First-principles data

We ran r2SCAN+rVV10 on a lone Cu ad-atom on Os(0001) and found that its d_min(adatom–Os) at the saddle point of the lowest-energy hopping path is 2.44 Å, its height h at the TS of the most favorable hop, above the top atom of the clean surface is 1.99 Å, its q_Bader(TS), lowest-barrier hop is 0.16 e and its absolute Hirshfeld spin moment of the adatom at the saddle point of the easiest hop is 0.00 Bohr magnetons.